According to r²SCAN, an In atom (bonded to 5 O; 3.13 Å from the defect) at interstitial H (charge +1; as a hydroxyl; nearest metals In at 2.5 Å, Ga at 2.7 Å, In at 2.7 Å, In at 2.8 Å and In at 3.1 Å) in amorphous indium gallium zinc oxide with an atomic ratio of In:Ga:Zn = 2:1:1 (remark: such values missed their lab check, which had only other elements; a learned potential made the glass) has a ¹¹⁵In C_Q of -233 MHz and an EFG asymmetry parameter η of 0.80.
According to transition-state theory on HSE06-D3(BJ)//r2SCAN+rVV10 with a CCSD(T) cluster correction, the etch step (*Si)2Si(OH)2 + H2O(g) + H2O(g) → (*Si)Si(OH)3 + *SiH + H2O(g) (H2O breaking the Si-Si back bond, with a second H2O as the proton's relay; once the site has reacted with 1 H2O) on Si(100)-(2×1), with one H on each dimer atom (1.18 nm² cell) (remark: r2SCAN+rVV10 missed its lab check on barriers) has a log10 of the rate coefficient in s⁻¹ for crossing the activation barrier from the adsorbed state, 25 °C of -14.6, a log10 of the rate coefficient in s⁻¹ for crossing the activation barrier from the adsorbed state, 250 °C of -3.6 and a log10 of the rate coefficient in s⁻¹ for crossing the activation barrier from the adsorbed state, 600 °C of 2.2.